First-principles data

| Compound | System | Method | Remark | Result |
|---|---|---|---|---|
| an interstitial O2 molecule in amorphous InGaZnO4 of low density (5.53 g/cm³) | at a site beside a void where it rests at charge 0 as a triplet O2 molecule, with O bonded to no metal, and O bonded to no metal, Fermi level at the conduction band minimum, against O2 gas | DD-PBE0 | a learned potential made the glass; not checked against measurements, and a related check on crystals missed; without dispersion; one site in one model | formation energy in charge state 0 0.09 eV; formation energy in charge state -1 -0.23 eV; formation energy in charge state -2 -1.07 eV |
| non-crystalline In-Zn oxide of metal composition In:Zn = 5:1 | In atom (bonded to 5 O at 2.06 to 2.43 Å), defect-free quenched configuration #2 | HSE06 on r2SCAN geometries | such values missed their lab check, which had only other elements; a learned potential made the glass; the sign means little, as η is near 1 | C_Q (e²qQ/h) of ¹¹⁵In -291 MHz |
| gas-phase reaction MoOCl4 → MoCl4 + O | - | a collision-limit estimate on CCSD(T)//PBE0-D3(BJ) with Lindemann falloff | not checked against measurements | lg(k_upper / s⁻¹) at 300 °C, 100 Pa of N₂ -24.0 |
| dissociative ionization of gaseous WS₂ into WS + S⁺ + 2 e⁻ by electron impact | - | CCSD(T)//ωB97X-D3(BJ) | not checked against measurements; a ground state's spin is unsure | 0 K thermochemical limit for the reaction 15.30 eV |
| the reaction CH3N(CH3)CH2CN(CH3)CH3* → CH3N(CH2)CH2CN(CH3)CH3* + H* on Ni(111) | - | rev-vdW-DF2 | not checked against measurements | reaction energy relative to isolated adsorbed species, without coadsorbate interactions -0.13 eV |
| reaction Ir(Me-amd)* → Ir* + Me-amd* on Al/Ir-terminated IrAl(110) | Me-amd: N,N'-dimethylacetamidinate | r2SCAN+rVV10//rev-vdW-DF2 | the same calculation in rev-vdW-DF2 missed its lab check | activation energy from the adsorbed reactant 0.36 eV |
| H transfer from N₂H₄* to Me-amd* to form HMe-amd* and NH₂NH* on Ir(111) | HMe-amd: N,N'-dimethylacetamidine, Me-amd: N,N'-dimethylacetamidinate | rev-vdW-DF2 | not checked against measurements | reaction energy relative to isolated adsorbed species, without coadsorbate interactions -0.19 eV |
| aqueous cleavage of the Si-H bond of Si(AsH2)(SiH3)(OH)-H (a cluster model of silicon with arsenic) by F⁻ | 3 added explicit waters, c(etchant) = 1 mol/L, along the associative path | B3LYP-D4/C-PCM | this method missed its lab check | ΔG at 25 °C from the lower to the upper of the two points defining the ωB97M-V barrier 105.2 kJ/mol |
| an isolated pair of neutral Na and P atoms | lowest electronic state found, relative to the separate atoms | scalar-relativistic LDA | not checked against measurements | interatomic potential energy U(r) at r = 0.1 Å 12182.4 eV; interatomic potential energy U(r) at r = 0.125 Å 8550.2 eV; interatomic potential energy U(r) at r = 0.15 Å 6308.8 eV; interatomic potential energy U(r) at r = 0.2 Å 3730.2 eV; interatomic potential energy U(r) at r = 0.25 Å 2349.3 eV; interatomic potential energy U(r) at r = 0.3 Å 1557.2 eV |
| elementary step CH₃OH* → CH₂OH* + H* over the silicon-terminated (021) facet of C49-phase TiSi₂ (axis convention a < c < b) | - | rev-vdW-DF2 | this method missed its lab check | activation energy from the adsorbed reactant 1.24 eV; transition-state energy relative to the gas-phase reactant 0.74 eV |
| interstitial F at the coincidence interface of NiAl(110) with bcc Ta(110) | solute coverage 1 atom per 0.70 nm², 2:3 coincidence cell, 0° rotation, Ta strained 0.1% and 0.1% | PBEsol | not checked against measurements; an idealized interface, with no sites tried inside the Ta | segregation energy at the most stable site, relative to an interstitial site in bulk NiAl (negative = favourable) -2.43 eV |
| non-crystalline Ga-Zn oxide of metal composition Ga:Zn = 1:2 | O atom (bonded to 4 Zn at 1.85 to 2.02 Å), defect-free quenched configuration #1 | r2SCAN with semicore states | such values missed their lab check; a learned potential made the glass | NQCC C_Q for ¹⁷O 2.12 MHz |